With rev-vdW-DF2, we obtain for beta-stannous sulfide (+0.8% uniaxial strain along [001]) a minimum optical phonon frequency ω_min at the Γ point (imaginary modes negative) of -78.71 1/cm. With MACE-MPA-0 (machine-learned potential), we obtain for YSiGeNbO8 (#119) a minimum optical phonon frequency ω_min at the Γ point (imaginary modes negative) of 114.2 1/cm. Calculations on MgSiO3 (R3c) (-0.8% uniaxial strain along [1-100]) with MACE-MPA-0 (machine-learned potential) yield a minimum optical phonon frequency ω_min at the Γ point (imaginary modes negative) of 263.0 1/cm. With DFT-PBE, we obtain for ordered In0.5Ga0.5N (#156) (+2% biaxial strain in the (0001) plane) a minimum optical phonon frequency ω_min at the Γ point (imaginary modes negative) of 109.0 1/cm. With DFT-PBE, we obtain for CdGeCS (#25) (on the lattice of ZnGeCS) a minimum optical phonon frequency ω_min at the Γ point (imaginary modes negative) of 83.87 1/cm. Calculations on ordered Ge0.375Si0.625 (#38) (-2% biaxial strain in the (100) plane) with GFN1-xTB (tight binding) yield a minimum optical phonon frequency ω_min at the Γ point (imaginary modes negative) of 59.11 1/cm. Calculations on WSSe (#160) with GFN1-xTB (tight binding) yield a minimum optical phonon frequency ω_min at the Γ point (imaginary modes negative) of 214.1 1/cm. With DFT (LDA), we obtain for CaHgOS (#186) a minimum optical phonon frequency ω_min at the Γ point (imaginary modes negative) of 18.34 1/cm.